Computed values

1. Na$_{4}$SeS$_{3}$ in P3m1: hybrid DFT (HSE06) theoretical E$_{g}$ 2.1 eV
2. (010) RuTiZr2N4 surface in P2_1/m, monoclinic, 8.0 Å film: DFT (PBEsol) theoretical E$_{g}$ 0.0 eV
3. Fe$_{2}$Pd$_{8}$Au in C2/m: DFT (r2SCAN) theoretical E$_{g}$ 0.0 eV
4. CaPt3P in I4mm, (100) surface, 4.0 Å film: hybrid DFT (HSE06) theoretical E$_{g}$ 0.0 eV; vs experiment: bulk CaPt3P (antiperovskite-based tetragonal, P4/nmm): band gap 0 eV (a metal, no gap)